Cl atom adsorbed on the clean Rh(111) surface, coverage 1.01 per nm²
functional: r²SCAN+rVV10
q_ads (Bader, net): -0.41 e
adsorbate-induced work-function shift, Δφ: -0.03 eV
modulus of the adsorbate's Hirshfeld-projected spin magnetic moment: 0.00 μ_B

clean (0001) facet of Ru, reaction HfI4 → HfI4* (between the inhibitors) at a full inhibitor layer of 3-hexyne (bound by hexyne → C6H9* + ½ H2; 3.2 per nm²), less one molecule per cell,, 1.57 nm² cell
functional: optB88-vdW//r²SCAN+rVV10
remark: not checked against measurements; the inhibitors move aside, over an unknown barrier; the top may be a constrained point on the way into the layer
ETS − E(separated reactants): -0.20 eV
barrier height measured from the adsorbed state: 0.47 eV